Compound; System; Theory; Remark; Valence band top measured from that of the wurtzite phase, using anion alignment [eV]; CBM offset from the wurtzite phase with alignment at the anions [eV]
Mg+W co-substituted rocksalt AlN (cation-site fractions: 25% Mg, 8.33% W); 0 GPa, Al32Mg12W4N48 quasirandom supercell, single configuration; HSE06 on r²SCAN+rVV10 geometries; not checked against measurements; -0.61; -0.17